1. Ta$_{2}$Nb$_{4}$Mn$_{6}$Ni (space group R$\bar{3}$m, #166): PBE cell volume per atom 14.2 Å3/atom